| Formula | Space group | Method | Reflectance at 450 nm [%] | Reflectance at 550 nm [%] | Reflectance at 633 nm [%] | Reflectance at 650 nm [%] |
|---|---|---|---|---|---|---|
| AuRhCa | #74 | r²SCAN | 55 | 61 | 63 | 64 |
| InAuNi2 | #123 | r²SCAN | 48 | 54 | 57 | 58 |